## α-cristobalite SiO2(101) surface with 4.9 single silanol groups per nm², band of the Si-O stretch of O bonded to Hf and Si (mixed with the Hf-O stretch of O bonded to Hf and Si; O-C stretch of CH3 bonded to O; one mode per cell) at the reacting site before the step O-Hf(OMe)3* + H2O → O-Hf(OH)(OMe)2* + MeOH (earlier: Hf(OMe)4 monomer binds at O-H and loses OMe as MeOH), simulation cell of 1.6 nm²
rev-vdW-DF2 results
bond length averaged over the stretching bonds: 1.616 Å

## otherwise H-terminated Si(110), band of the Si-H stretch of SiH bonded to Ge and two Si (one mode per cell) beside the reacting site before the step SiHCl3(g) → SiHCl2* + Cl* (at two bonded surface atoms (bare Ge and bare Ge)), simulation cell of 1.3 nm²
rev-vdW-DF2 results
bond length averaged over the stretching bonds: 1.511 Å